First-principles data

HfZrTi₂O₈ in I4̄ by HSE06 -> theoretical width of the largest electronic gap close to E_F 4.821 eV, theoretical energy separation between the highest filled and lowest empty states 4.821 eV
HfZrCN in R3m, neutral Hf vacancy defect (Vac_Hf), 28-atom cell, from the pure elements by PBEsol -> E_f 6.07 eV
CaC2-type barium peroxide, (001) slab, 6.9 Å film by HSE06@PBE -> conduction band minimum below the vacuum level 1.48 eV
SnPtSSe3 in P3m1, As substituting for S, 1 in 4 by PBE+D3(BJ) -> DOS within ~0.4 eV of E_F 0.198 states/eV per atom
ε-iron monosilicide in P2₁3, (001) slab, 8.8 Å film by SevenNet-l3i5 (machine-learned potential) -> surface energy 1.79 J/m²
KTlBr₂ in P3̄m1, (112̄0) slab, 4.5 Å film by PBEsol -> average nearest-neighbor distance ⟨d_NN⟩ 3.074 Å, extent of the slab's atomic coordinates along the surface normal 2.137 Å, shortest nearest-neighbor distance 3.053 Å
Ga₃Al₂AsSb₄ in Cm, (010) slab, 4.3 Å film by SCAN -> VBM depth below vacuum 5.15 eV
MgZn₃Cd₂O₆ in Cm by PBE -> average bond length from Zn to its 4 closest atoms 2.011 Å, average bond length from Cd to its 4 closest atoms 2.208 Å
OsO3 in Pm-3m, H substituting for O, 1 in 24 by LDA (remark: doubtful) -> DOS within ~0.4 eV of E_F 0.408 states/eV per atom
PdAs2 in Pa-3, P substituting for As, 1 in 16 by r2SCAN -> DOS within ~0.4 eV of E_F 0.204 states/eV per atom
In₂Ga₂SbAs₃ in R3m, neutral As antisite on the In site (As_In) (next to 3 As and 1 Sb), 32-atom cell by PBE (remark: doubtful) -> theoretical energy separation between the highest filled and lowest empty states 0.000 eV
potassium tetrafluoroaluminate, (100)-oriented film, about 7 Å thick (on the ordered crystal's own axes) by r2SCAN -> VBM depth below vacuum 9.50 eV
BaSrIn2O5 in Cc, neutral In vacancy (6-fold site), 36-atom cell, from the pure elements by SevenNet-l3i5 (machine-learned potential) -> E_f 6.73 eV
zinc-blende indium antimonide in F4̄3m, (110) slab, 13.8 Å film by PBEsol -> conduction band minimum below the vacuum level 4.02 eV [expt.: electron affinity 4.59 eV (single crystal, (110) face, photoelectric threshold minus gap)]
HfZrSe4 in C2/m, sheet, 1 layer by LDA (remark: doubtful: it includes the strain energy of another functional's geometry) -> E_form -1.27 eV atom⁻¹
MgCdTe₂ in R3m, vanadium replacing Cd, under +0.75% of biaxial strain in the (0001) plane ({111} on the underlying cubic axes), 14.3% V by HSE06 (remark: doubtful) -> theoretical width of the largest electronic gap close to E_F 1.545 eV